* an isolated pair of neutral Ti and Se atoms, lowest electronic state found, head-on collision, by centre-of-mass energy: scalar-relativistic MP2 (remark: not checked against measurements; less sure, as one determinant describes the pair poorly) minimum interatomic separation R_min in a collision at 100 eV 1.027 angstrom
* two-atom system of uncharged Lu and Pt in free space, lowest state identified, atoms colliding head-on, vs. initial relative kinetic energy: scalar-relativistic LDA (remark: not checked against measurements; lacks spin-orbit coupling, which matters here) minimum interatomic separation R_min in a collision at 1 eV 1.719 angstrom, minimum interatomic separation R_min in a collision at 3 eV 1.679 angstrom, minimum interatomic separation R_min in a collision at 10 eV 1.577 angstrom, minimum interatomic separation R_min in a collision at 30 eV 1.420 angstrom, minimum interatomic separation R_min in a collision at 100 eV 1.197 angstrom
* two-atom system of uncharged P and Ni in free space, lowest state identified, atoms colliding head-on, vs. initial relative kinetic energy: scalar-relativistic PBE0 (remark: not checked against measurements) minimum interatomic separation R_min in a collision at 1000 eV 0.4656 angstrom, minimum interatomic separation R_min in a collision at 3000 eV 0.3116 angstrom
* two-atom system of uncharged Ir and Tl in free space, lowest state identified, atoms colliding head-on, vs. initial relative kinetic energy: scalar-relativistic LDA (remark: not checked against measurements; lacks spin-orbit coupling, which matters here) minimum interatomic separation R_min in a collision at 1 eV 1.959 angstrom, minimum interatomic separation R_min in a collision at 3 eV 1.894 angstrom, minimum interatomic separation R_min in a collision at 10 eV 1.747 angstrom, minimum interatomic separation R_min in a collision at 30 eV 1.542 angstrom, minimum interatomic separation R_min in a collision at 100 eV 1.283 angstrom
* two-atom system of uncharged Al and Si in free space, lowest state identified, atoms colliding head-on, vs. initial relative kinetic energy: scalar-relativistic LDA (remark: not checked against measurements) minimum interatomic separation R_min in a collision at 1000 eV 0.3775 angstrom, minimum interatomic separation R_min in a collision at 3000 eV 0.2317 angstrom
* two-atom system of uncharged Fe and Os in free space, lowest state identified, atoms colliding head-on, vs. initial relative kinetic energy: scalar-relativistic MP2 (remark: not checked against measurements; lacks spin-orbit coupling, which matters here; far from CCSD(T), as second order isn't enough) minimum interatomic separation R_min in a collision at 30 eV 1.257 angstrom
* two-atom system of uncharged Pd and Bi in free space, lowest state identified, atoms colliding head-on, vs. initial relative kinetic energy: scalar-relativistic Hartree-Fock (remark: not checked against measurements; lacks spin-orbit coupling, which matters here) minimum interatomic separation R_min in a collision at 1 eV 2.223 angstrom, minimum interatomic separation R_min in a collision at 3 eV 2.045 angstrom, minimum interatomic separation R_min in a collision at 10 eV 1.803 angstrom, minimum interatomic separation R_min in a collision at 30 eV 1.560 angstrom, minimum interatomic separation R_min in a collision at 100 eV 1.283 angstrom
* two-atom system of uncharged Br and Pt in free space, lowest state identified, atoms colliding head-on, vs. initial relative kinetic energy: scalar-relativistic Hartree-Fock (remark: not checked against measurements) minimum interatomic separation R_min in a collision at 300 eV 0.938 angstrom, minimum interatomic separation R_min in a collision at 1000 eV 0.694 angstrom, minimum interatomic separation R_min in a collision at 3000 eV 0.511 angstrom
* an isolated pair of neutral Ar and Lu atoms, lowest electronic state found, head-on collision, by centre-of-mass energy: scalar-relativistic PBE0 (remark: not checked against measurements) minimum interatomic separation R_min in a collision at 1000 eV 0.589 angstrom, minimum interatomic separation R_min in a collision at 3000 eV 0.4189 angstrom
* two-atom system of uncharged He and Co in free space, lowest state identified, atoms colliding head-on, vs. initial relative kinetic energy: scalar-relativistic MP2 (remark: not checked against measurements) minimum interatomic separation R_min in a collision at 1000 eV 0.2203 angstrom, minimum interatomic separation R_min in a collision at 3000 eV 0.1198 angstrom
* two-atom system of uncharged Pd and Lu in free space, lowest state identified, atoms colliding head-on, vs. initial relative kinetic energy: scalar-relativistic CCSD(T) (remark: not checked against measurements) minimum interatomic separation R_min in a collision at 1 eV 1.793 angstrom, minimum interatomic separation R_min in a collision at 3 eV 1.725 angstrom, minimum interatomic separation R_min in a collision at 10 eV 1.585 angstrom, minimum interatomic separation R_min in a collision at 30 eV 1.399 angstrom, minimum interatomic separation R_min in a collision at 100 eV 1.158 angstrom, minimum interatomic separation R_min in a collision at 300 eV 0.939 angstrom
* two-atom system of uncharged N and Ne in free space, lowest state identified, atoms colliding head-on, vs. initial relative kinetic energy: scalar-relativistic ωB97M-V (remark: not checked against measurements) minimum interatomic separation R_min in a collision at 1000 eV 0.2641 angstrom, minimum interatomic separation R_min in a collision at 3000 eV 0.1447 angstrom
* two-atom system of uncharged Cs and Au in free space, lowest state identified, atoms colliding head-on, vs. initial relative kinetic energy: scalar-relativistic r2SCAN (remark: not checked against measurements) minimum interatomic separation R_min in a collision at 1 eV 2.104 angstrom, minimum interatomic separation R_min in a collision at 3 eV 1.999 angstrom, minimum interatomic separation R_min in a collision at 10 eV 1.800 angstrom, minimum interatomic separation R_min in a collision at 30 eV 1.564 angstrom, minimum interatomic separation R_min in a collision at 100 eV 1.285 angstrom, minimum interatomic separation R_min in a collision at 300 eV 1.038 angstrom
* two-atom system of uncharged Ne and Ba in free space, lowest state identified, atoms colliding head-on, vs. initial relative kinetic energy: scalar-relativistic PBE0 (remark: not checked against measurements) minimum interatomic separation R_min in a collision at 1000 eV 0.510 angstrom
* two-atom system of uncharged Sc and Rh in free space, lowest state identified, atoms colliding head-on, vs. initial relative kinetic energy: scalar-relativistic PBE0 (remark: not checked against measurements) minimum interatomic separation R_min in a collision at 1 eV 1.535 angstrom, minimum interatomic separation R_min in a collision at 3 eV 1.489 angstrom, minimum interatomic separation R_min in a collision at 10 eV 1.382 angstrom, minimum interatomic separation R_min in a collision at 30 eV 1.225 angstrom, minimum interatomic separation R_min in a collision at 100 eV 1.006 angstrom, minimum interatomic separation R_min in a collision at 300 eV 0.800 angstrom
* two-atom system of uncharged Rb and Ta in free space, lowest state identified, atoms colliding head-on, vs. initial relative kinetic energy: scalar-relativistic CCSD(T) (remark: not checked against measurements; lacks spin-orbit coupling, which matters here) minimum interatomic separation R_min in a collision at 10 eV 1.783 angstrom, minimum interatomic separation R_min in a collision at 30 eV 1.499 angstrom, minimum interatomic separation R_min in a collision at 100 eV 1.192 angstrom
* an isolated pair of neutral P and Te atoms, lowest electronic state found, head-on collision, by centre-of-mass energy: scalar-relativistic MP2 (remark: not checked against measurements) minimum interatomic separation R_min in a collision at 1000 eV 0.571 angstrom
* two-atom system of uncharged Pd and Cd in free space, lowest state identified, atoms colliding head-on, vs. initial relative kinetic energy: scalar-relativistic r2SCAN (remark: not checked against measurements) minimum interatomic separation R_min in a collision at 1 eV 2.011 angstrom, minimum interatomic separation R_min in a collision at 3 eV 1.898 angstrom, minimum interatomic separation R_min in a collision at 10 eV 1.706 angstrom, minimum interatomic separation R_min in a collision at 30 eV 1.483 angstrom, minimum interatomic separation R_min in a collision at 100 eV 1.207 angstrom, minimum interatomic separation R_min in a collision at 300 eV 0.950 angstrom
* two-atom system of uncharged Nb and Ba in free space, lowest state identified, atoms colliding head-on, vs. initial relative kinetic energy: scalar-relativistic PBE0 (remark: not checked against measurements) minimum interatomic separation R_min in a collision at 1 eV 2.124 angstrom, minimum interatomic separation R_min in a collision at 3 eV 1.981 angstrom, minimum interatomic separation R_min in a collision at 10 eV 1.773 angstrom, minimum interatomic separation R_min in a collision at 30 eV 1.537 angstrom, minimum interatomic separation R_min in a collision at 100 eV 1.248 angstrom, minimum interatomic separation R_min in a collision at 300 eV 0.976 angstrom
* an isolated pair of neutral Cl and Ta atoms, lowest electronic state found, head-on collision, by centre-of-mass energy: scalar-relativistic r2SCAN (remark: not checked against measurements; lacks spin-orbit coupling, which matters here) minimum interatomic separation R_min in a collision at 1 eV 1.703 angstrom, minimum interatomic separation R_min in a collision at 3 eV 1.647 angstrom, minimum interatomic separation R_min in a collision at 10 eV 1.514 angstrom, minimum interatomic separation R_min in a collision at 30 eV 1.321 angstrom, minimum interatomic separation R_min in a collision at 100 eV 1.059 angstrom
* an isolated pair of neutral Ca and Tl atoms, lowest electronic state found, head-on collision, by centre-of-mass energy: scalar-relativistic LDA (remark: not checked against measurements; lacks spin-orbit coupling, which matters here) minimum interatomic separation R_min in a collision at 1 eV 2.250 angstrom, minimum interatomic separation R_min in a collision at 3 eV 2.052 angstrom, minimum interatomic separation R_min in a collision at 10 eV 1.759 angstrom, minimum interatomic separation R_min in a collision at 30 eV 1.463 angstrom, minimum interatomic separation R_min in a collision at 100 eV 1.143 angstrom
* two-atom system of uncharged Ca and La in free space, lowest state identified, atoms colliding head-on, vs. initial relative kinetic energy: scalar-relativistic MP2 (remark: not checked against measurements) minimum interatomic separation R_min in a collision at 10 eV 1.819 angstrom, minimum interatomic separation R_min in a collision at 30 eV 1.494 angstrom, minimum interatomic separation R_min in a collision at 100 eV 1.151 angstrom, minimum interatomic separation R_min in a collision at 300 eV 0.870 angstrom, minimum interatomic separation R_min in a collision at 1000 eV 0.609 angstrom, minimum interatomic separation R_min in a collision at 3000 eV 0.4232 angstrom
* two-atom system of uncharged Ge and Nb in free space, lowest state identified, atoms colliding head-on, vs. initial relative kinetic energy: scalar-relativistic LDA (remark: not checked against measurements) minimum interatomic separation R_min in a collision at 1 eV 1.769 angstrom, minimum interatomic separation R_min in a collision at 3 eV 1.703 angstrom, minimum interatomic separation R_min in a collision at 10 eV 1.556 angstrom, minimum interatomic separation R_min in a collision at 30 eV 1.348 angstrom, minimum interatomic separation R_min in a collision at 100 eV 1.086 angstrom, minimum interatomic separation R_min in a collision at 300 eV 0.841 angstrom
* two-atom system of uncharged He and Ga in free space, lowest state identified, atoms colliding head-on, vs. initial relative kinetic energy: scalar-relativistic PBE0 (remark: not checked against measurements) minimum interatomic separation R_min in a collision at 1 eV 1.717 angstrom, minimum interatomic separation R_min in a collision at 3 eV 1.380 angstrom, minimum interatomic separation R_min in a collision at 10 eV 1.063 angstrom, minimum interatomic separation R_min in a collision at 30 eV 0.817 angstrom, minimum interatomic separation R_min in a collision at 100 eV 0.569 angstrom, minimum interatomic separation R_min in a collision at 300 eV 0.3748 angstrom
* an isolated pair of neutral Sr and Au atoms, lowest electronic state found, head-on collision, by centre-of-mass energy: scalar-relativistic LDA (remark: not checked against measurements) minimum interatomic separation R_min in a collision at 1000 eV 0.717 angstrom, minimum interatomic separation R_min in a collision at 3000 eV 0.523 angstrom
* an isolated pair of neutral Kr and W atoms, lowest electronic state found, head-on collision, by centre-of-mass energy: scalar-relativistic CCSD(T) (remark: not checked against measurements; lacks spin-orbit coupling, which matters here) minimum interatomic separation R_min in a collision at 1 eV 2.395 angstrom, minimum interatomic separation R_min in a collision at 3 eV 2.066 angstrom, minimum interatomic separation R_min in a collision at 10 eV 1.764 angstrom, minimum interatomic separation R_min in a collision at 30 eV 1.491 angstrom, minimum interatomic separation R_min in a collision at 100 eV 1.188 angstrom
* two-atom system of uncharged P and Ta in free space, lowest state identified, atoms colliding head-on, vs. initial relative kinetic energy: scalar-relativistic LDA (remark: not checked against measurements) minimum interatomic separation R_min in a collision at 300 eV 0.800 angstrom, minimum interatomic separation R_min in a collision at 1000 eV 0.568 angstrom, minimum interatomic separation R_min in a collision at 3000 eV 0.3997 angstrom
* two-atom system of uncharged Mg and La in free space, lowest state identified, atoms colliding head-on, vs. initial relative kinetic energy: scalar-relativistic LDA (remark: not checked against measurements) minimum interatomic separation R_min in a collision at 1000 eV 0.537 angstrom, minimum interatomic separation R_min in a collision at 3000 eV 0.3617 angstrom
* two-atom system of uncharged O and Fe in free space, lowest state identified, atoms colliding head-on, vs. initial relative kinetic energy: scalar-relativistic MP2 (remark: not checked against measurements) minimum interatomic separation R_min in a collision at 30 eV 0.919 angstrom, minimum interatomic separation R_min in a collision at 100 eV 0.717 angstrom, minimum interatomic separation R_min in a collision at 300 eV 0.547 angstrom, minimum interatomic separation R_min in a collision at 1000 eV 0.3756 angstrom, minimum interatomic separation R_min in a collision at 3000 eV 0.2335 angstrom
* two-atom system of uncharged B and Hg in free space, lowest state identified, atoms colliding head-on, vs. initial relative kinetic energy: scalar-relativistic LDA (remark: not checked against measurements) minimum interatomic separation R_min in a collision at 1 eV 1.662 angstrom, minimum interatomic separation R_min in a collision at 3 eV 1.537 angstrom, minimum interatomic separation R_min in a collision at 10 eV 1.331 angstrom, minimum interatomic separation R_min in a collision at 30 eV 1.104 angstrom, minimum interatomic separation R_min in a collision at 100 eV 0.853 angstrom, minimum interatomic separation R_min in a collision at 300 eV 0.642 angstrom
* an isolated pair of neutral Cd and Tl atoms, lowest electronic state found, head-on collision, by centre-of-mass energy: scalar-relativistic CCSD(T) (remark: not checked against measurements) minimum interatomic separation R_min in a collision at 300 eV 1.025 angstrom
* two-atom system of uncharged Mg and Ti in free space, lowest state identified, atoms colliding head-on, vs. initial relative kinetic energy: scalar-relativistic Hartree-Fock (remark: not checked against measurements) minimum interatomic separation R_min in a collision at 3000 eV 0.264 angstrom